First-principles data

We ran HSE06 ΔSCF on r2SCAN+rVV10 geometries on a Cl atom (bonded to Ge of the surface; accepting an H bond from O) of reacted HfCl4 (split into Cl3HHfO (with OH from the slab, on O) and Cl (on Ge)) on Ge(100)-(2×1), with one OH and one H on each dimer, and every OH on the same side of the row (coverage 0.78 per nm²) (remark: not checked against measurements; other products may be lower) and found that its EB(Cl 2p3/2) − EB(Cl 2p3/2, Cl bonded to Hf in HfCl₄ gas) is -2.71 eV. When a Cl atom (bonded to Cl; accepting an H bond from N) of intact adsorbed Cl2 on aminated monoclinic HfO₂(001) slab with 3.8 NH₂ and 3.8 OH per nm², both in bridge sites (coverage 0.95 per nm²) is calculated with PBEsol ΔSCF on r2SCAN+rVV10 geometries (remark: not checked against measurements; the surface is metastable, as it has a lower form; at best metastable, as a reacted form is lower; a bond of the surface opens), the BE(Cl 2p3/2) − BE(Cl 2p3/2, Cl bonded to Cl in Cl₂ gas) is -5.87 eV. We ran r2SCAN ΔSCF on r2SCAN+rVV10 geometries on a Cl atom (bonded to 3 Mo of the surface) of reacted WOCl4 (split into Cl3OW (on Mo) and Cl (on Mo)) on clean (110) surface of molybdenum (coverage 0.89 per nm²) (remark: not checked against measurements; other products may be lower) and found that its Cl 2p3/2 BE shift (after adding the work function of the surface without adsorbates, reference: Cl attached to W in WOCl₄ vapor) is -2.02 eV, its Cl 2p3/2 BE shift, initial-state part (adsorbate-free surface WF added, reference: Cl bonded to W in gas-phase WOCl₄) is 0.56 eV and its Cl 2p3/2 BE shift due to final-state effects, referenced to Cl bound to W in WOCl₄ vapor (WF of the adsorbate-free surface added to the BE) is -2.58 eV. We ran RPBE ΔSCF on r2SCAN+rVV10 geometries on a Cl atom (bonded to Ta of the surface) of the adsorbed product of the step MoO2Cl2 → MoO2Cl* + Cl* on uncovered, distorted (100) face of TaN in its cubic phase (coverage 0.65 per nm²) (remark: not checked against measurements; the thin slab distorts; the surface is metastable, as it has a lower form; the program warned about the relaxation's electronic state; the slab is probably too thin, so it may be 0.4 eV off; the product may have lower forms) and found that its Cl 2p3/2 BE shift (after adding the work function of the surface without adsorbates, reference: Cl attached to Mo in MoO₂Cl₂ vapor) is -4.97 eV. When a Cl atom (bonded to W; Cl-W 2.30 Å) of intact adsorbed WCl5 on clean CoSi₂(111) surface with Si–Co–Si trilayer termination (coverage 0.91 per nm²) is calculated with PBEsol ΔSCF on r2SCAN+rVV10 geometries (remark: not checked against measurements; may be in another magnetic state; at best metastable, as a reacted form is lower), the Cl 2p3/2 BE shift (after adding the work function of the surface without adsorbates, reference: Cl attached to H in HCl vapor) is -4.11 eV. When a Cl atom (in AlCl; bonded to Al) of the adsorbed product of the step O-H* + O-AlCl2* → (O)2AlCl* + HCl (earlier: AlCl3 monomer binds at O-H and loses Cl as HCl) on α-cristobalite SiO2(101) with 4.9 single silanols per nm² (coverage 0.61 per nm²) is calculated with HSE06 ΔSCF on r2SCAN+rVV10 geometries (remark: not checked against measurements; the product may have lower forms), the EB(Cl 2p3/2) − EB(Cl 2p3/2, Cl bonded to Al in AlCl₃ gas) is -1.48 eV. We ran PBEsol ΔSCF on r2SCAN+rVV10 geometries on a Cl atom (bonded to Si, and to Ti of the surface; one of 2 alike) of intact adsorbed SiMe2Cl2 on bare TiN(100) surface (coverage 0.86 per nm²) (remark: not checked against measurements; partly dissociated, with a bond stretched by over 18%; at best metastable, as a reacted form is lower) and found that its core-level Cl 2p3/2 binding-energy shift (relative to Cl bonded to Si in gaseous SiMe2Cl2, after adding the adsorbate-free surface's work function) is -3.68 eV. When a Cl atom (in Cl4Mo; bonded to Mo) of reacted MoCl5 (split into Cl4Mo (on Ir and O) and Cl (on Ir)) on Ir(111)-(2×2) with 0.25 ML of O in fcc sites (coverage 0.98 per nm²) is calculated with RPBE ΔSCF on r2SCAN+rVV10 geometries (remark: not checked against measurements; other products may be lower), the Cl 2p3/2 BE shift (after adding the work function of the surface without adsorbates, reference: Cl attached to H in HCl vapor) is -4.47 eV. We ran PBEsol ΔSCF on r2SCAN+rVV10 geometries on a Cl atom (bonded to Al of the surface) of reacted NbCl5 (split into Cl4Nb (on Al and O) and Cl (on Al)) on bare α-Al2O3(0001) (coverage 0.73 per nm²) (remark: not checked against measurements; other products may be lower) and found that its Cl 2p3/2 core-level shift vs. the mean of the 5 Cl atoms bonded to Nb in gas-phase NbCl₅ is -2.78 eV.